Simulation summary

transition-state theory on HSE06-D3(BJ)//r2SCAN+rVV10 gives (benzene)(1,3-cyclohexadiene)ruthenium adsorbed on a full inhibitor layer of acetic acid (bound by AcOH + OH* → C2H3O2* + H2O; 3.4 per nm²), less one molecule per cell, on non-crystalline SiO₂ with 4.1 surface OH groups per square nanometer (lateral cell area 1.45 nm², under 10 Pa of gas) (remark: not checked against measurements; one patch of a glass that a learned potential made; the slab has a lower form; with estimated vibrations) a log10 θ_eq of the intact molecule at 250 °C, neglecting reactions of -7.1.
transition-state theory on rev-vdW-DF2//r2SCAN+rVV10 predicts that tetrakis(dimethylamido)titanium adsorbed on a full inhibitor layer of bis(dimethylamino)dimethylsilane (bound by SiMe2(NMe2)2 → SiC6H17N2* + ½ H2; 1.9 per nm²) on bare Ru(0001) (1.57 nm² cell, gas at 10 Pa) (remark: not checked against measurements; with estimated vibrations) has a log10 θ_eq of the intact molecule at 250 °C, neglecting reactions of -10.5.